Simulation summary

[RPBE] As at the Σ19 (116)[1-10] symmetric tilt grain boundary in bcc Mo, one solute atom per 0.61 nm² (remark: the same calculation in r2SCAN missed its lab check): E_seg,min (from a bulk Mo substitutional site, negative if bound) = -1.67 eV